DFT (r2SCAN) run on TaTi2O6 (001) surface (P42/mnm, tetragonal), 8.9 Å thin film finished: highest spin magnetic moment among all atomic sites = 0.486 μB
PBEsol+U run on CuGaCl2I2 (P1, triclinic), neutral iodine vacancy (V_I) (site 2 of 2), 36-atom supercell finished: total magnetic moment per cell = 1 μB, highest spin magnetic moment among all atomic sites = 0.298 μB